DFT results

1. InTe (space group Fm-3m), -3% uniaxial strain along [001], other dimensions held: DFT-PBE (remark: doubtful) energy relative to the unstrained structure 8.342 meV atom⁻¹
2. hexagonal scandium gallium oxide (ScGaO3) (space group P6_3/mmc), under biaxial strain of +2% in the (0001) plane, other dimensions fixed: PET-OMat-S (machine-learned potential) energy relative to the unstrained structure 11.12 meV atom⁻¹, average in-plane stress (tensile positive) 7.446 GPa
3. rhombohedral aluminum gallium oxide (AlGaO3) (space group R-3), (0001) in-plane biaxial strain of -3%: DFT-PBEsol (remark: doubtful) energy relative to the unstrained structure 28.31 meV atom⁻¹
4. orthorhombic hafnium niobium oxide (HfNb3O8) (space group Immm), (001) in-plane biaxial strain of -0.8%: MACE-MPA-0 (machine-learned potential) energy relative to the unstrained structure 2.276 meV atom⁻¹, average in-plane stress (tensile positive) -3.782 GPa
5. LiMnPO4 (space group Pnma), +1.2% biaxial strain in the (001) plane: PET-OMat-S (machine-learned potential) energy relative to the unstrained structure 1.736 meV atom⁻¹, average in-plane stress (tensile positive) 2.038 GPa
6. rhombohedral In4PAs2Sb (space group R3m), under biaxial strain of +3% in the (0001) plane, other dimensions fixed: DFT-PBEsol energy relative to the unstrained structure 19.27 meV atom⁻¹, average in-plane stress (tensile positive) 3.312 GPa
7. Ti2CrN3 (space group P-3m1), +4.5% uniaxial strain along [0001]: SevenNet-0 (machine-learned potential) energy relative to the unstrained structure 10.67 meV atom⁻¹, uniaxial stress (tension positive) 7.413 GPa
8. monoclinic indium gallium aluminum antimonide (In4GaAlSb6) (space group Cm), +1% [100] uniaxial strain: PET-OMat-S+D3(BJ) (machine-learned potential) energy relative to the unstrained structure 0.366 meV atom⁻¹, uniaxial stress (tension positive) 0.362 GPa
9. cubic barium manganese molybdenum oxide (Ba2MnMoO6) (space group Fm-3m), under biaxial strain of +4.5% in the (001) plane, other dimensions fixed: DFT-PBEsol (remark: doubtful) energy relative to the unstrained structure 21.68 meV atom⁻¹
10. orthorhombic indium gallium arsenide (In2GaAs3) (space group Imm2), applied [001]–[100] shear of +4.5%: AM05 energy relative to the unstrained structure 6.664 meV atom⁻¹, shear stress component 1.809 GPa
11. orthorhombic Nb-W-Mo compound Nb3W4Mo (space group Cmm2), (001) in-plane biaxial strain of +2%: PET-OMat-S (machine-learned potential) energy relative to the unstrained structure 14.03 meV atom⁻¹, average in-plane stress (tensile positive) 6.325 GPa
12. Co3Ni5Si8 (space group Pm), +2% uniaxial strain along [001], other dimensions held: SevenNet-l3i5 (machine-learned potential) energy relative to the unstrained structure 3.008 meV atom⁻¹, uniaxial stress (tension positive) 3.925 GPa